Simulation summary

amorphous SiO2 with 4.1 OH per nm², carrying the product of O-H* + MoOF4 → O-MoOF3* + HF, reaction MoOF3* + H2 → MoHF3(OH)*, 1.45 nm² cell, gas at 10 Pa; transition-state theory on rev-vdW-DF2//r²SCAN+rVV10 (remark: not checked against measurements; one patch of a glass that a learned potential made; the product can fall back, so it assumes a further step that takes 1 s; the slab has a lower form; with estimated vibrations); log10 of the net rate per site in s⁻¹, ignoring competing reactions (150 °C) -28.0; log10 of the net rate per site in s⁻¹, ignoring competing reactions (250 °C) -24.9; log10 of the net rate per site in s⁻¹, ignoring competing reactions (350 °C) -22.8; log10 of the net rate per site in s⁻¹, ignoring competing reactions (450 °C) -21.3
amorphous Si3N4 with surface densities of 4.3 NH2 and 4.3 NH per nm², reaction N-H* + Hf(NMe2)4 → N-Hf(NMe2)3* + HNMe2 (Hf(NMe2)4 = tetrakis(dimethylamido)hafnium) at a full inhibitor layer of butylamine (bound by BuNH2 → C4H11N*; 1.7 per nm²), 1.16 nm² periodic slab, gas held at 10 Pa; transition-state theory on optB88-vdW//r²SCAN+rVV10 (remark: not checked against measurements; its edge-sharing tetrahedra may be unusually reactive; one patch of a glass that a learned potential made; the reference layer relaxed to a lower form; the slab has a lower form; with estimated vibrations); log10 of the net rate per site in s⁻¹, ignoring competing reactions (150 °C) 3.7; log10 of the net rate per site in s⁻¹, ignoring competing reactions (250 °C) 1.8; log10 of the net rate per site in s⁻¹, ignoring competing reactions (350 °C) 0.4
bare ruthenium(0001), reaction TiCl4 → TiCl4* (between the inhibitors) at a full inhibitor layer of bis(dimethylamino)dimethylsilane (bound by SiMe2(NMe2)2 → SiC6H17N2* + ½ H2; 1.9 per nm²), 1.57 nm² periodic slab, gas held at 10 Pa; transition-state theory on optB88-vdW//r²SCAN+rVV10 (remark: not checked against measurements; from a constrained structure, not a true saddle; other bonds change too; the adsorbed precursor is ionized, so this holds only at about one per cell; the inhibitors move aside, over an unknown barrier; the top may be a constrained point on the way into the layer; with estimated vibrations); log10 of the net rate per site in s⁻¹, ignoring competing reactions (150 °C) 4.3; log10 of the net rate per site in s⁻¹, ignoring competing reactions (250 °C) 4.2; log10 of the net rate per site in s⁻¹, ignoring competing reactions (350 °C) 3.1